NbMoTe4 (P-6m2) was studied in rev-vdW-DF2, where its density ρ equals 7.473 g/cm^3, its mean nearest-neighbour (NN) spacing equals 2.768 Å, its unit-cell edge length a equals 3.604 Å, its c lattice constant equals 13.81 Å and its mean bond length between the Nb site and its 6 nearest neighbours equals 2.793 Å.
Within DFT-PBE, antiperovskite Co3ZnN (opposite spins on successive (111) layers) is found to have a density ρ of 8.246 g/cm^3 and a mean nearest-neighbour (NN) spacing of 2.014 Å.